[r2SCAN] WFeNi14 (P4/mmm): g(EF) = 1.09 per eV per atom
[r2SCAN] CeMn2Ge2 (I4/mmm): mean atomic volume = 19.0 Å³ per atom
[r2SCAN] Pa(SO4)2I (P-3m1): S–O nearest-neighbor distance = 1.42 angstrom, Pa–O nearest-neighbor distance = 2.25 angstrom, Pa–I nearest-neighbor distance = 3.18 angstrom
[r²SCAN+rVV10] TlAgPuBr6 (P-31c): magnetization = 0.15 T
[r2SCAN] CaAu4Zn2Ga (R-3m): magnitude of the Zn quadrupole coupling constant = 18.5 MHz, highest nuclear quadrupole resonance frequency of zinc = 5.54 MHz, electric field gradient (EFG) Vzz at gallium nuclei = 2.40 ×10²¹ V/m², ηQ(Ga) = 0.00, magnitude of the Ga quadrupole coupling constant = 9.93 MHz, highest nuclear quadrupole resonance frequency of gallium = 4.97 MHz
[r2SCAN] TlGaSb2O8 (Cmmm): hole effective mass along a = 1.2 m₀, mh* along c = 2.7 m₀, effective hole mass parallel to b = 3.0 m₀
[r²SCAN+rVV10] NH4AgWS4 (I-4): magnitude of the N quadrupole coupling constant = 0.0061 MHz, highest nuclear quadrupole resonance frequency of nitrogen = 0.0046 MHz, electric field gradient (EFG) Vzz at hydrogen nuclei = 3.05 ×10²¹ V/m², ηQ(H) = 0.01, magnitude of the H quadrupole coupling constant = 0.211 MHz, highest nuclear quadrupole resonance frequency of hydrogen = 0.159 MHz
[r2SCAN] LaPdZn2In (Imm2): mean atomic volume = 21.1 Å³ per atom